Simulation summary

Crystal, Symmetry, Case, Functional, Remark, E_vac − E_VBM [eV]
W2Mo3Se10, -, "S substituting for Se (site 2 of 5) in a sheet, 1 in 20", DFT-r2SCAN, doubtful, 5.53
As1 Hg1 Sb1, R3m, "(11-20) facet, film 7.8 angstroms in thickness", DFT-PBEsol, -, 4.84
Al5 N6 Sc1, P31m, "(10-10) facet, film 4.8 angstroms in thickness", DFT-r2SCAN, -, 5.81
K1 Li1 Te2 Zn1, I-4m2, "(1 0 0) facet, film 8.7 angstroms in thickness", DFT-r2SCAN, -, 4.70